Simulation summary

According to r2SCAN+U, orthorhombic Cd5Mn2O8 (Immm, orthorhombic) has an E_f of -1.52 eV/atom.